Simulation summary

HSE06 run on F at the Se site of monolayer GeSe in its puckered, phosphorene-type phase (free-standing) finished: most positive stable charge state = 1 e, lowest thermodynamically stable charge state = -1 e
r2SCAN run on ditungsten nitride (space group I4₁/amd), free-standing [110] nanowire (d = 0.48 nm), 9 atoms per repeat, as W6N3 (remark: this method missed its lab check on elements' work functions; partly reconstructed from the ideal cut; magnetic here, unlike the bulk, perhaps spuriously) finished: work function Φ = 3.87 eV
rev-vdW-DF2 run on surface reaction Ti(CH₃)Cl₃_ad → Ti(CH₃)Cl₂_ad + Cl_ad on Al-terminated Al₃Ti(110) in the presence of 17.1 coadsorbed H per nm², 1.4 nm² cell (remark: this method missed its lab check on clean surfaces' barriers; the search may have missed a lower arrangement of the layer; any barrier to entering the layer is left out) finished: transition-state energy relative to the gas-phase reactant = -0.87 eV
RPBE//rev-vdW-DF2 run on the reaction CH2C(CH2)NH* → CH2C(CH2)N* + H* on Al-terminated NiAl(100) finished: ETS − EIS, with the adsorbed reactant as initial state = 1.29 eV
HISS run on interstitial H in amorphous In-Zn oxide (In:Zn = 1:5) (remark: a learned potential made the glass; not checked against measurements; some of its traps are shallow in r2SCAN, and may ionise in a larger cell) finished: std. dev. across sites of the relative energy of OH with two neighboring trapped electrons vs. the hydride (charge -1) = 0.50 eV
optB88-vdW//rev-vdW-DF2 run on Ir(100) with adsorbed Ir(CO) (remark: the same calculation in rev-vdW-DF2 missed its lab check) finished: ΔEf [Ir(s), CH₄(g), H₂O(g), H₂(g) reference] = 1.25 eV
PBE0-D3(BJ)/SMD//B3LYP-D4 run on In-N cleavage by HF₂⁻(aq) in a model of InN in alkali (cluster: [In(OH)₃-NH₂]⁻), 3 further explicit waters, etchant at 1 mol/L, an alternative to the lowest path found, a path on which the metal first binds the new group (remark: this method missed its lab check; continuum solvation is poor at so high a charge; the metal has fewer neighbors than in many solids, so may react far more easily than its film; the metal may hold too few waters; ωB97M-V's barriers on metals are below measured ones) finished: Gibbs free energy barrier at 25 °C (largest rise from the reactants or any preceding minimum) = 39.4 kJ mol⁻¹
r2SCAN+rVV10//rev-vdW-DF2 run on reaction MoCp2Cl2* → MoCpCl2* + (Cp)* on Mo(110) precovered with 9.1 CO per nm², 1.75 nm² cell (remark: the same calculation in rev-vdW-DF2 missed its lab check on clean surfaces' barriers; the barrier may be far too high, as the path may not begin at the reactant's lowest pose; any barrier to entering the layer is left out; no saddle, and the path may rise further) finished: maximum energy along the proposed reaction path, relative to the gas-phase reactant = -1.28 eV
PBEsol run on cubic zinc-blende BeO with 4.17% of the cations substituted by Mg, stress-free, one quasi-random Be46Mg2O48 cell (remark: the same calculation in HSE06 missed its lab check) finished: calculated energy gap (counting any defect levels) = 6.6 eV
r2SCAN+rVV10 run on otherwise H-terminated Si(110), band of the umbrella of SnH3 bonded to Si (one mode per cell) at the reacting site after the step SnH4(g) → SnH3* + H* (at two bonded surface atoms (bare Si and bare Si)), 1.3 nm² cell (remark: the product may have lower forms) finished: harmonic vibrational frequency = 667 1/cm, harmonic wavenumber after deuteration (H → D) = 481 1/cm
rev-vdW-DF2//r2SCAN+rVV10 run on OH-terminated α-cristobalite SiO₂(101) with 4.9 OH nm⁻² as single silanols, reaction O-H* + O-Zr(NMe2)3* → (O)2Zr(NMe2)2* + HNMe2 (later ligand exchange; following O-H* + Zr(NMe2)4 → O-Zr(NMe2)3* + HNMe2; the grafted Zr is bonded to one O and one OH of the surface), 1.63 nm² cell (remark: r2SCAN+rVV10 missed its lab check on barriers; the starting surface has a lower form) finished: activation energy = 0.00 eV, reverse barrier height measured from the adsorbed product state = 1.05 eV, overall barrier for reaction and desorption, taken as the largest uphill energy difference from any earlier to any later state = 0.87 eV
HSE06 on r2SCAN geometries run on a-InGaO (In:Ga = 1:2), Ga atom (bonded to 4 O; 2.76 Å from the defect) at an O vacancy (charge +2; the missing O was bonded to 2 Ga; nearest metals Ga at 1.9 Å, Ga at 2.7 Å, Ga at 2.8 Å, In at 2.8 Å and Ga at 3.1 Å) (remark: such values missed their lab check; a learned potential made the glass) finished: nuclear quadrupole coupling constant C_Q of ⁷¹Ga = 26.6 MHz
PBEsol (partly with r2SCAN force constants) + T-matrix and Boltzmann transport run on w-aluminium nitride, Co at the Al position (Co_{Al}), charge +2, no free-carrier scattering, 1e20 defects/cm³, 300 K, relaxation-time approximation (remark: the same calculation in r2SCAN missed its lab check on dopants that give free carriers; the defect's scattering is probably a little low; from a small supercell, whose images affect the defect strongly) finished: vibrational frequency below which modes carry 50% of the phonon heat flux = 3.2 THz, phonon MFP Λ at κ_cum/κL = 50% = 530 nm
RPBE//rev-vdW-DF2 run on reaction Hf(cyclo[CCHCHCHCH])CpCl* → HfCpCl* + cyclo[CCHCHCHCH]* on Hf/N-terminated HfN(100) finished: ETS − EIS, with the adsorbed reactant as initial state = 1.36 eV
r2SCAN+rVV10 run on OH/NH-terminated β-Si₃N₄(0001) (6.0 OH nm⁻², 6.0 NH nm⁻²), band of the antisymmetric Si-O stretch of O bonded to two Si (one mode per cell) at the reacting site after the step O-H* + SiMe3(NMe2) → O-SiMe3* + HNMe2, 1.5 nm² cell (remark: such values missed their lab check in r2SCAN+rVV10; the product may have lower forms) finished: harmonic vibrational frequency = 1054 1/cm, harmonic wavenumber after deuteration (H → D) = 1051 1/cm
ωB97X-D3(BJ) run on gaseous Re(NH2NH)F5 (remark: spin-contaminated) finished: net dipole moment = 8.76 D
ωB97M-V//r2SCAN+rVV10 run on ZnF2(110) with one added ZnF2 unit, ligand transfer F* + Sn(acac)2 → acac* + SnF(acac), which hands acac to the added Zn atom (originally bonded to 5 F), 1.65 nm² cell (remark: r2SCAN+rVV10 missed its lab check on barriers; a higher saddle may lie on the way; a lower path may exist; the saddle covers only a later part of the step) finished: energy barrier from the start of the reaction path = 0.85 eV, transition state energy with respect to the separated reactants = -1.29 eV
ωB97M-V/SMD//B3LYP-D4 run on aqueous cleavage of the Si-O bond of SiF-O at a bridgehead of the cage Si(OSiH2O)3SiH (a cluster model of SiO2) by HF, 3 further explicit waters, etchant at 1 mol/L, associative path (remark: this method missed its lab check) finished: Gibbs free energy barrier at 25 °C (largest rise from the reactants or any preceding minimum) = 55.7 kJ mol⁻¹, base-10 logarithm of the per-bond Eyring rate in s⁻¹ at 25 °C and an etchant concentration of 1 mol L⁻¹ = 3.0, dilute-limit log k at 25 °C (k = second-order Eyring rate constant per bond in M⁻¹ s⁻¹) = 3.0
r2SCAN with semicore states run on amorphous In-Ga oxide (In:Ga = 2:1), In atom (bonded to 5 O at 2.05 to 2.41 Å), defect-free, quenched sample 5 (remark: such values missed their lab check, which had only other elements; a learned potential made the glass) finished: indium-115 quadrupolar coupling C_Q = 329 MHz
PBEsol ΔSCF on r2SCAN+rVV10 geometries run on OH-terminated m-HfO₂(1̄11) (terminal OH: 2.3 nm⁻², bridging OH: 2.3 nm⁻²), Hf atom (in C8H19HfO3; bonded to 3 O, and to 2 O of the surface) of the adsorbed product of the step O-Hf(OtBu)3* + H2O → O-Hf(OH)(OtBu)2* + tBuOH (earlier: Hf(OtBu)4 binds at O-H and loses OtBu as tBuOH), coverage 0.76 per nm² (remark: not checked against measurements; the product may have lower forms; less sure for a transition metal in a compound) finished: core-level Hf 4f7/2 binding-energy shift (relative to Hf bonded to 4 O in gaseous Hf(OtBu)4) = 0.25 eV
LDA run on tetragonal polymorph of Hf₀.₅Zr₀.₅O₂ (P42/nmc), clamped to the polar phase's (011) plane at 0% biaxial strain, in its own lowest orientation, one quasi-random Hf16Zr16O64 cell (remark: the same calculation in r2SCAN+rVV10 missed its lab check) finished: total energy difference with respect to the Pca2_1 ferroelectric film = 49.3 meV per formula unit
RPBE//r2SCAN+rVV10 run on LiF (100) surface, reaction Li(OiPr)* → Li vacancy + Li(OiPr)(g) at a top Li atom (originally bonded to 5 F), 1.18 nm² cell (remark: not checked against measurements) finished: desorption energy (E_des) of the etch product = 2.47 eV
G0W0@ωB97X-D3(BJ)//ωB97X-D3(BJ) run on gaseous Ga(NMe2)2, name: bis(dimethylamido)gallium (remark: not checked against measurements) finished: IE of occupied level 19, numbered from the top with degenerate levels merged = 27.3 eV
ωB97M-V/SMD//B3LYP-D4 run on third transition state in the aqueous cleavage of the Ti-N bond of Ti(OH)3-NHTi(OH)3 (a cluster model of the oxidised surface of a nitride of Ti) by two HF, 3 further explicit waters, etchant at 1 mol/L, its parts already together, a path on which the metal first binds the new group; at this point: Ti-N breaks finished: Ti–N(leaving group) Wiberg bond index = 0.09, intrinsic atomic orbital partial charge on the central titanium atom = 1.57 e, leaving-nitrogen IAO charge = -0.86 e
r2SCAN run on interstitial oxygen in amorphous indium gallium zinc oxide (In:Ga:Zn = 10:1:1), charge 0, as a peroxide ion, with O bonded to In at 2.17 Å, In at 2.21 Å, and O bonded to In at 2.16 Å, In at 2.24 Å (remark: a learned potential made the glass) finished: internuclear separation of the bonded O–O pair = 1.483 Å, highest harmonic wavenumber of the defect with the host atoms frozen = 859 1/cm, mean Bader charge on those oxygen atoms = -0.69 e
r2SCAN + Landauer transport run on Mg impurity at the hcp Ru (101̄3)[12̄10] symmetric tilt GB, substituting for Ru, 4.5 solute atoms per nm² (remark: this method missed its lab check on pure metals' clean boundaries; may not be converged) finished: solute-induced increase in specific grain boundary resistance = 0.346 fΩ m², area-specific resistance = 0.664 fΩ m², mean electron reflection probability = 53.8 %, Landauer–Büttiker conductance per unit area = 0.8105 ×10¹⁵ S/m²
transition-state theory on RPBE with r2SCAN+rVV10's prefactor run on a single Co adatom on Ta(110) with Ir in a quarter of its top layer (remark: not checked against measurements; the added element's arrangement is assumed) finished: hopping rate per path in the easiest direction at 25 °C = 14 s⁻¹, hopping rate per path in the easiest direction at 100 °C = 2900 s⁻¹, hopping rate per path in the easiest direction at 250 °C = 1.3e+06 s⁻¹, hopping rate per path in the easiest direction at 400 °C = 3.8e+07 s⁻¹
HSE06 run on dangling bond on Si back-bonded to one Ge, one O and one Si near the interface between SiO₂ and Si₀.₅Ge₀.₅(001) strained to the Si lattice, 0.7 Å into the Si0.5Ge0.5 from interface 2, total charge 0, reaction: Si-H + H′2 → Si-H′ + HH′ (remark: one path at one site in one model; this method missed its lab check) finished: ETS − [E(neutral passivated site) + E(H₂, gas)] = 2.29 eV
r2SCAN+rVV10 run on a shorted capacitor of polar (Pca21) Hf0.5Zr0.5O2 (111) between Ru(0001) electrodes, 6 cation planes thick, ordered alloy, hcp Ru strained to fit the film, abrupt single-domain model, polarization counted from cubic fluorite, with Ge in place of all the outermost cations at its top interface, polarized away from the top interface, planes counted from the interface that the polarization points away from (remark: not checked against measurements) finished: out-of-plane polar shift between the cation and anion sublattices at cation layer 1 = 0.07 Å, out-of-plane polar shift between the cation and anion sublattices at cation layer 2 = 0.12 Å, out-of-plane polar shift between the cation and anion sublattices at cation layer 3 = 0.15 Å, out-of-plane polar shift between the cation and anion sublattices at cation layer 4 = 0.15 Å, out-of-plane polar shift between the cation and anion sublattices at cation layer 5 = 0.15 Å, out-of-plane polar shift between the cation and anion sublattices at cation layer 6 = 0.19 Å
ωB97X-D3(BJ) run on gas-phase protolysis Ni(CH2CHCH2)Cp + CH3CH2OH → Ni(CH3CH2O)Cp + CH3CHCH2 (remark: spin-contaminated) finished: singlet TS entropy relative to isolated reactants (T = 298 K, p = 1 bar) = -172.8 J/(mol K), zero-point energy of the singlet transition state relative to the separated reactants = -8.9 kJ mol⁻¹
r2SCAN run on rhenium (space group P6₃/mmc), self-supporting film (orientation (101̄0), thickness 0.48 nm), 4 atomic layers, both faces Re-terminated and cut 0.80 Å above the next layer, 300 K, current along [1-210] (remark: not checked against measurements) finished: ballistic conductance per unit width for a Fermi level shift of -0.2 eV = 9.12 G₀/nm, ballistic conductance per unit width for a Fermi level shift of -0.1 eV = 9.30 G₀/nm, ballistic conductance per unit width for a Fermi level shift of +0.1 eV = 8.86 G₀/nm, ballistic conductance per unit width for a Fermi level shift of +0.2 eV = 8.63 G₀/nm
r2SCAN run on wurtzite gallium mononitride, B–Mn complex (B_{Ga}–Mn_{Ga}), charge +2, Cs symmetry, local vibrational mode: the 8th highest of 8 found about its light atoms, in a phonon gap (remark: its lab check passed, but had no case like this) finished: harmonic frequency = 419 1/cm, harmonic wavenumber ν̃ after ¹¹B → ¹⁰B isotope substitution of the defect boron atom = 423 1/cm